DFT results

| Crystal | Method | Remark | Material density [g/cm^3] | Young modulus [GPa] | Average number of nearest neighbors per cation | Bond length (mean) [Å] | Energy of formation ΔEf [eV per atom] |
|---|---|---|---|---|---|---|---|
| a-Hf-Ti-Al-O (cation ratio Hf:Ti:Al = 51:27:22) | r2SCAN+rVV10 | a learned potential made the glass | 6.829 | 140.176 | 5.801 | 2.011 | -3.495 |